Computed values

[SevenNet-l3i5 (machine-learned potential)] Mn3Fe2RuAs3 (Amm2): formation energy per atom = -0.25 eV per atom
[LDA] LiBeAs (P4/nmm): formation energy per atom = -0.51 eV per atom